Within DFT (r2SCAN), H at the coincidence interface of Ir(111) with N-terminated WC-type TaN(0001) (one solute atom per 1.02 nm², matched at 16:13 surface cells, rotated by 13.9°, TaN strained by 2.7% and 2.7%) (remark: this method missed its lab check; an idealized interface, with no sites tried inside the TaN; the fracture surfaces are metastable) is found to have a solute-induced change in the work of separation per solute atom in the Rice-Wang model, solute on the Ir side after fracture (negative = embrittling) of -0.11 eV and an areal change in interface separation energy caused by the solute, solute left on the Ir surface of -0.02 J/m^2.
Within LAK on r2SCAN geometries, an O atom (bonded to 1 In, 1 Ga and 1 Zn; 2.80 Å from the defect) at an O vacancy holding one H (charge +1; as H on metal; the missing O was bonded to 1 In and 2 Ga; nearest metals Ga at 1.7 Å, Ga at 2.2 Å, In at 2.3 Å, In at 3.0 Å and Zn at 3.4 Å) in amorphous 2:1:1 indium-gallium-zinc oxide (remark: such values missed their lab check; a learned potential made the glass) is found to have an oxygen-17 quadrupolar coupling C_Q of 4.37 MHz.